We ran r2SCAN on Sr3Tc4O12 (R-3m) and found that its bulk elastic modulus is 199 GPa.
When KV(HPO3)2 (Cmc21) is calculated with r2SCAN+U, the bulk elastic modulus is 55 GPa.